DFT results

amorphous phase of In-Ga-Zn-O with 1:1:2 cation stoichiometry, O atom (neighbours Zn at 1.90 Å (which has 4 O), Zn at 2.04 Å (4 O), In at 2.14 Å (5 O), In at 2.39 Å (6 O)), quenched structure 8, no defects, broadening of 1 eV, energy axis shifted so the ZnO peak matches experiment by r2SCAN with half a core hole (remark: such values missed their lab check; a learned potential made the glass) -> oxygen K-edge absorption peak energy (5th of 5 peaks) 541.4 eV
In-Ga-O in the amorphous phase (In:Ga at. ratio 3:1), O atom (neighbours In at 2.19 Å (which has 6 O), In at 2.23 Å (6 O), In at 2.29 Å (6 O), In at 2.36 Å (6 O)), quenched structure 6, no defects, broadening of 1 eV, energy axis shifted so the ZnO peak matches experiment by r2SCAN with half a core hole (remark: such values missed their lab check; a learned potential made the glass) -> oxygen K-edge absorption peak energy (5th of 5 peaks) 544.7 eV